Computed values

When the (11-20) facet of CdGeO<sub>3</sub> (R-3c) (10.6 Å slab) is calculated with HSE06@PBE (remark: doubtful: the cells may differ in a second way, such as a distortion that only some of them made, so their differences needn't come from the stated change), the electron affinity χ is 4.8 eV.

When P substituting for S in a sheet of MoSTe (14.3% P-doped) is calculated with DFT (PBEsol) (remark: doubtful), the electron affinity χ is 4.3 eV.

We ran DFT (LDA) on the (110) facet of ZB GaAs (16.3 Å slab) and found that its electron affinity χ is 4.3 eV. Measurements on the (110) surface of GaAs (F-43m) find an electron affinity of 4.07 eV (single crystal, (110) face, photoelectric threshold minus gap).

We ran DFT (PBE) on the (10-10) facet of 2H-ZnS (6.6 Å slab) and found that its electron affinity χ is 3.5 eV. Measurements on ZnS (phase not stated) find an electron affinity of 3.9 eV (300 K).

When the (100) surface of SiSn (Imm2) (8.4 Å film, hydrogen-capped) is calculated with DFT (LDA), the electron affinity χ is 3.4 eV.

When a nanosheet of SnSb<sub>2</sub>Te<sub>4</sub> is calculated with DFT (r2SCAN), the electron affinity χ is 4.0 eV.

When the (010) facet of BaSnS<sub>2</sub> (P2<sub>1</sub>/c) (18.7 Å slab) is calculated with HSE06@PBE, the electron affinity χ is 1.8 eV.

We ran DFT (PBEsol) on a slab cut parallel to the (110) plane of CdSe (thickness ≈ 9 Å) and found that its electron affinity χ is 4.4 eV.

When a nanosheet of ZrSnS<sub>4</sub> (P2/m) (5L) is calculated with LAK, the electron affinity χ is 6.3 eV.

When the (001) facet of YNbO<sub>4</sub> (P2/c) (10.6 Å slab) is calculated with HSE06@PBE, the electron affinity χ is 2.9 eV.

When the (11-20) facet of NaNCO (R3m) (5.2 Å slab) is calculated with HSE06@PBE, the electron affinity χ is 1.3 eV.

We ran DFT (LDA) on a sheet of rhombohedral Bi2Se3 (R-3m) (2 layers) and found that its electron affinity χ is 5.3 eV.

When a sheet of Pb5SnO6 (Pm) (2 layers) is calculated with r2SCAN+rVV10 (remark: doubtful), the electron affinity χ is 2.0 eV.

When a nanosheet of 1T-HfS<sub>2</sub> (2L) is calculated with DFT (LDA), the electron affinity χ is 5.5 eV.

We ran DFT (r2SCAN) on the (010) facet of LaYO<sub>3</sub> (P2<sub>1</sub>/m) (5.6 Å slab) and found that its electron affinity χ is 1.0 eV.

When the (100) surface of CdHg4S5 (I-4m2) (6.4 Å film) is calculated with DFT (PBE), the electron affinity χ is 4.7 eV.